DFT results

1. reaction NiCp(NO)* → Ni(NO)* + (Cp)* on Ni/Si-terminated NiSi(111) precovered with 2.6 Si per nm², 1.16 nm² cell: optB88-vdW//rev-vdW-DF2 (remark: the same calculation in rev-vdW-DF2 missed its lab check on clean surfaces' barriers; the path may rise further; only an estimate, as no saddle converged) apparent activation energy relative to the gas-phase reactant -1.03 eV
2. HF2⁻-induced splitting of Ge(SiH3)(OH)F-SiH3 (SiGe model cluster) at its Ge–Si bond under aqueous conditions, 3 further explicit waters, etchant at 1 mol/L, associative path: ωB97M-V/SMD//B3LYP-D4 (remark: this method missed its lab check; ωB97M-V's barriers for Ge and SiGe are far above those from measured etch rates) ΔG‡ at 25 °C (maximum rise in G from the reactants or any prior minimum) 143.4 kJ/mol, log10 k (Eyring, per bond, k in s⁻¹, 25 °C, 1 M etchant) -12.3, decimal logarithm of the second-order Eyring rate coefficient per bond in dm³ mol⁻¹ s⁻¹ at 25 °C and infinite dilution -12.3
3. hydroxylated monoclinic ZrO2(001), with 7.5 bridging OH per nm², Cl atom (in Cl2HHfO; bonded to Hf; accepting an H bond from O; one of 2 alike) of the adsorbed product of the step O-HfCl3* + H2O → O-HfCl2(OH)* + HCl (earlier: HfCl4 binds at O-H and loses Cl as HCl), coverage 0.93 per nm²: HSE06 ΔSCF on r2SCAN+rVV10 geometries (remark: its lab check passed, but had no case like this; the product may have lower forms) Cl 2p3/2 core-level binding energy (CLBE, from the surface's pre-adsorption vacuum level, aligned to one measured peak) 203.29 eV
4. α-Al2O3 in R-3c, F on O's site next to Hf on Al's site, charge +1, spin 1/2, about C1 symmetry, nucleus: Hf with 5 O at 1.99 to 2.12 Å and 1 F at 2.10 Å, part of the defect and with the most spin: DD-PBE0 on HSE06 geometries net spin within the atom's Voronoi cell 0.544 electrons
5. the reaction cyclo[C(CH)CHCHCHCH]* → cyclo[C(C)CHCHCHCH]* + H* on Si-terminated HfSi(210) (axes b < c < a): rev-vdW-DF2 d(C–H) at the transition state for the bond being cleaved 1.67 Å, magnitude of the imaginary frequency at the transition state in the rigid-slab approximation 1128 cm^-1, net QTAIM charge on the adsorbate in the transition state -1.84 e, zero-point vibrational energy correction to the forward reaction barrier -0.14 eV
6. wurtzite aluminium nitride in No. 186, defect pair of zinc incorporated on the aluminum sublattice and magnesium incorporated on the aluminum sublattice (Zn_Al–Mg_Al), charge -1, spin 1/2, about Cs symmetry, nucleus: N with 3 Al at 1.85 to 1.86 Å and 1 Mg at 2.07 Å, 3.15 Å from the atom with the most spin: HSE06 hybrid DFT ¹⁴N HFC principal value Aii (lowest in magnitude) 0.66 MHz, intermediate-magnitude principal value of the ¹⁴N hyperfine tensor 0.68 MHz, principal ¹⁴N hyperfine coupling constant of largest magnitude 9.89 MHz, core contribution to A_iso(¹⁴N) -2.97 MHz
7. the aqueous cleavage of the Ge-Si bond of Ge(SiH3)(OH)F-SiH3 (a cluster model of SiGe) by OH⁻, 3 further explicit waters, etchant at 1 mol/L, associative path: ωB97M-V/SMD//B3LYP-D4 (remark: this method missed its lab check) electronic energy of the product complex relative to the isolated reactants -117.4 kJ/mol
8. Si dangling bond back-bonded to one Ge, one O and one Si near the interface of HfO2/SiO2 on Si0.5Ge0.5(001) pseudomorphically strained to Si, 0.4 Å into the Si0.5Ge0.5 from interface 4, the lower (001) face of Si0.5Ge0.5 against SiO2, total charge 0, reaction: among the atoms of Si• + HF, a step that breaks Hf-F and forms Si-F: r2SCAN+rVV10 (remark: one path at one site in one model; a more direct path may be much lower; not checked against measurements) transition-state energy relative to the isolated neutral dangling bond and gas-phase HF -0.51 eV
9. MgZnO2 (Pmc2₁) with 6.25% Zr substitution for Mg (1.3×10²¹ cm⁻³), ordered alloy, periodic array of neutral dopants, at the undoped r2SCAN lattice, no spin-orbit coupling: r2SCAN meta-GGA (remark: the same calculation in HSE06 missed its lab check) calculated bandgap shift upon doping, measured between the host-like band edges -0.049 eV
10. amorphous In-Zn oxide (In:Zn = 1:1), O atom (bonded to 2 In and 2 Zn; 3.31 Å from the defect) at an O vacancy holding one H (charge +1; as H on metal; the missing O was bonded to 1 In and 2 Zn; nearest metals Zn at 1.8 Å, In at 2.1 Å, Zn at 2.4 Å, Zn at 3.4 Å and Zn at 3.5 Å): r2SCAN meta-GGA (remark: such values missed their lab check; a learned potential made the glass; the structure isn't a minimum in HSE06) ¹⁷O QCC (C_Q) 1.79 MHz, EFG tensor asymmetry 0.49
11. V_O near the interface of SiO2 on Si0.75Ge0.25(110), Si0.75Ge0.25 lattice-matched in plane to Si, 0.1 Å into the Si0.75Ge0.25 from interface 1, total charge 0, reaction: Si-Si + H2O → Si-OH + H-Si: RPBE (remark: one path at one site in one model; an end point may not be fully relaxed; not checked against measurements) Ea (forward) 1.42 eV, reverse barrier 1.76 eV, reaction energy, ΔE -0.34 eV
12. S on Si's site with added H near the interface of pseudomorphic Si0.75Ge0.25 on Si(001), 3.4 Å into the Si from interface 1: HISS (remark: one site in one model; shallow levels aren't counted) energetically favoured charge state with EF at the top of the Si0.75Ge0.25 valence band 1 e, q (EF at Si0.75Ge0.25 CBM) 0.00 e